Computed values

ordered MgSe₀.₂₅Te₀.₇₅ in #160; PBEsol; density: 3.686 g/cm³; mean distance to the nearest neighbour: 2.702 Å; lattice constant a: 4.462 Å; lattice constant c: 43.82 Å; mean distance from the Mg site to its 4 nearest neighbours: 2.737 Å
NbC in #186; r2SCAN+SOC (remark: doubtful: it includes the strain energy of another functional's geometry); formation energy: -0.16 eV per atom; vs measured: NbC (B1, Fm-3m): formation enthalpy -33.7 kcal/mol (298 K)
ZrPdSi₂ in #31; revTPSS; density of states within about 0.2 eV of the Fermi level: 0.267 states/eV per atom
TiSi₂O₆ in #21; r²SCAN; volume: 15.6 Å³ per atom
TiVSi4 in Amm2, +3% uniaxial strain along [001]; PBEsol; density of states within about 0.2 eV of the Fermi level: 0.541 states/eV per atom
RuFeAl₂ in #123, P = 2 GPa; r²SCAN; density of states within about 0.2 eV of the Fermi level: 0.757 states/eV per atom; mean Fermi velocity: 3.657 10⁵ m/s; spin polarisation near the Fermi level: -55.46 %
CrPTe₄, 2D sheet; LDA; magnetic moment: 0.45 μB per atom
ordered Ge₂.₅Si₀.₅N₄ in #216; PET-OMat-S (machine-learned potential); bulk modulus: 221 GPa
AlGa3O6 in R3, -1.6% biaxial strain in the (10-10) plane; GFN1-xTB (tight binding); energy relative to the unstrained cell: 3.438 meV/atom; mean in-plane stress, positive in tension: -3.441 GPa
chalcopyrite CuInSe₂, under uniaxial strain of -2% in the [001] direction; PET-OMAD-S (machine-learned potential); energy relative to the unstrained cell: 0.953 meV/atom; uniaxial stress, positive in tension: -0.589 GPa
Hf₂MoCN₂ in #44; r²SCAN (remark: doubtful: it includes the strain energy of another functional's geometry); formation energy: -1.29 eV per atom
Sn₂SbIn in #225; PBE; formation energy: 0.10 eV per atom
Pd₃Au₅ in #139; EAM (force field); lowest optical phonon at the zone centre (negative if imaginary): 56.39 cm⁻¹
Ge3C5 in P-43m, on the lattice of Si3C5; PBE; lowest optical phonon at the zone centre (negative if imaginary): 231.6 cm⁻¹
Ni4SiGe3 in Pm, on the lattice of Pt4SiGe3; PBEsol; density of states within about 0.2 eV of the Fermi level: 0.388 states/eV per atom
RuCo3Si4 in R3, +1.5% biaxial strain in the (0001) plane, other dimensions held; PBE; density of states within about 0.2 eV of the Fermi level: 0.582 states/eV per atom; spin polarisation near the Fermi level: -53.76 %; largest spin moment on one atom: 0.302 μB; mean in-plane stress, positive in tension: 6.657 GPa